DFT results

Compound  Case  Theory  Remark  Result
Al3Sc(111) slab with one W atom substituted at the Sc site 0.2 Å below its Al/Sc-terminated surface  -  rev-vdW-DF2  this method missed its lab check on pure metals  substitution energy (W taken from solid W, Sc returned to solid Sc) 1.27 eV; segregation energy (from the like site 4.9 Å deep, negative if this site is favored) -0.78 eV
Si in place of one Ti atom 3.8 Å below the Si/Ti-terminated Ti5Si3(0001) surface  -  r²SCAN+rVV10 on rescaled rev-vdW-DF2 geometries  the same calculation in rev-vdW-DF2 missed its lab check on pure metals; the slab may have a lower magnetic state  substitution energy (Si taken from solid Si, Ti returned to solid Ti) 1.83 eV
Ni in place of one Co atom 1.9 Å below the Co/Si-terminated CoSi2(110) surface  -  RPBE on rescaled rev-vdW-DF2 geometries  the same calculation in rev-vdW-DF2 missed its lab check on pure metals  substitution energy (Ni taken from ferromagnetic solid Ni, Co returned to ferromagnetic solid Co) 0.01 eV; segregation energy (from the like site 3.8 Å deep, negative if this site is favored) -0.04 eV
substitutional Rh at a top-layer Si site of the Si-terminated tetragonal MoSi2(112) surface  Rh moves off-site on relaxation  rev-vdW-DF2  this method missed its lab check on pure metals  substitution energy (Rh taken from solid Rh, Si returned to solid Si) 0.75 eV; segregation energy (from the like site 4.4 Å deep, negative if this site is favored) -1.59 eV
single bromine solute atom on a substitutional site 2.2 Å below the (110) surface of tungsten  -  RPBE on rescaled rev-vdW-DF2 geometries  the same calculation in rev-vdW-DF2 missed its lab check on pure metals  substitution energy (Br taken from gaseous HBr minus ½ H2, W returned to solid W) 5.48 eV; segregation energy (from the like site 4.4 Å deep, negative if this site is favored) -0.02 eV
single molybdenum solute atom on a substitutional site 3.7 Å below the (110) surface of copper  -  rev-vdW-DF2  this method missed its lab check on pure metals  substitution energy (Mo taken from solid Mo, Cu returned to solid Cu) 1.73 eV
hafnium substituted for one aluminum atom 5.5 Å beneath the aluminum-terminated (110) surface of gamma TiAl  Miller indices in the 4-atom cell setting  r²SCAN+rVV10 on rescaled rev-vdW-DF2 geometries  the same calculation in rev-vdW-DF2 missed its lab check on pure metals; the slab may have a lower magnetic state  substitution energy (Hf taken from solid Hf, Al returned to solid Al) 1.60 eV
W-site Au in amorphous W4N  mean value over the sites sampled  r2SCAN  not checked against measurements; a learned potential made the glass  substitution energy (against bulk Au and bulk W) 1.02 eV
single nitrogen solute atom on a substitutional site 2.2 Å below the (110) surface of niobium  N moves off-site on relaxation  r²SCAN+rVV10 on rescaled rev-vdW-DF2 geometries  the same calculation in rev-vdW-DF2 missed its lab check on pure metals; metastable, as a structure with a displaced host atom lies over 1 eV lower  substitution energy (N taken from gaseous NH3 minus 3/2 H2, Nb returned to solid Nb) 0.92 eV; segregation energy (from the like site 4.6 Å deep, negative if this site is favored) 0.22 eV
S in place of one Al atom 4.0 Å below the Al-terminated Al3Ti(110) surface  -  RPBE on rescaled rev-vdW-DF2 geometries  the same calculation in rev-vdW-DF2 missed its lab check on pure metals  substitution energy (S taken from gaseous H2S minus H2, Al returned to solid Al) 0.10 eV
Ge-substituted Al3Ta(110) (Al-terminated, one Al → Ge, site depth 1.1 Å)  -  BEEF-vdW on rescaled rev-vdW-DF2 geometries  the same calculation in rev-vdW-DF2 missed its lab check on pure metals  substitution energy (Ge taken from solid Ge, Al returned to solid Al) 0.30 eV; segregation energy (from the like site 4.0 Å deep, negative if this site is favored) -0.22 eV
RhAl(110) slab with one Zn atom substituted at the Rh site 4.3 Å below its Al/Rh-terminated surface  -  BEEF-vdW on rescaled rev-vdW-DF2 geometries  the same calculation in rev-vdW-DF2 missed its lab check on pure metals  substitution energy (Zn taken from solid Zn, Rh returned to solid Rh) 2.62 eV
Sn_Rh in RhSi(011) (structure type MnP, Si termination, depth 3.3 Å)  axis convention b < a < c  rev-vdW-DF2  this method missed its lab check on pure metals; a whole plane shifted sideways, so it may depend on the slab's size  substitution energy (Sn taken from solid α-Sn, Rh returned to solid Rh) 2.86 eV
Ni_Si in PtSi(011) (Si-terminated, top-plane site)  lattice parameters b < a < c, Ni moves off the lattice site on relaxation  BEEF-vdW on rescaled rev-vdW-DF2 geometries  the same calculation in rev-vdW-DF2 missed its lab check on pure metals  substitution energy (Ni taken from ferromagnetic solid Ni, Si returned to solid Si) 0.38 eV; segregation energy (from the like site 5.1 Å deep, negative if this site is favored) -0.43 eV
CoSi(100) slab with one S atom substituted at the Si site 0.6 Å below its Co/Si-terminated surface  S moves off-site on relaxation  RPBE on rescaled rev-vdW-DF2 geometries  the same calculation in rev-vdW-DF2 missed its lab check on pure metals; the clean slab may be magnetic  substitution energy (S taken from gaseous H2S minus H2, Si returned to solid Si) 0.84 eV
substitutional Mg at the Ta site 1.2 Å below the Si-terminated TaSi2(10-12) surface  Mg moves off-site on relaxation  RPBE on rescaled rev-vdW-DF2 geometries  the same calculation in rev-vdW-DF2 missed its lab check on pure metals  substitution energy (Mg taken from solid Mg, Ta returned to solid Ta) 1.00 eV; segregation energy (from the like site 4.2 Å deep, negative if this site is favored) -1.80 eV